According to r²SCAN, Cu2NaO2 (space group Pnma) has a net magnetic moment of 0.00 μB/atom.
According to r²SCAN, TiZr3N5 (space group Cm) has a formation energy of -1.79 eV/atom.